DFT results

With HSE06, we obtain for Sc2In2YN5 (R3m, rhombohedral) (remark: without LO-TO splitting) an ω_max(Γ) of 638 cm-1. Calculations on γ′-TiCo3 (+1.2% equibiaxial strain in (110)) with PET-OMat-S (machine-learned potential) (remark: without LO-TO splitting) yield an ω_max(Γ) of 279 cm-1. With PBEsol, we obtain for Cu3VS3Se (R3m, rhombohedral) (-0.75% axial strain in the [11-20] direction) (remark: without LO-TO splitting) an ω_max(Γ) of 444 cm-1. With BLYP, we obtain for MgHgTe2 (P-4m2) (-1% biaxial strain in the (001) plane) (remark: without LO-TO splitting) an ω_max(Γ) of 244 cm-1.